Simulation summary

bare Pd(110) surface, recoil ejection of Pd from the surface, kick along the outward normal to the Pd atom, which has 7 Pd-Pd bonds to the surface and is outermost, 0.86 nm² cell at 0 K / r²SCAN / mean length of its Pd-Pd bonds to the surface (before the kick) 2.71 Å / initial Bader charge of the Pd recoil atom -0.02 e / average Bader charge on the bonded Pd neighbours prior to recoil 0.00 e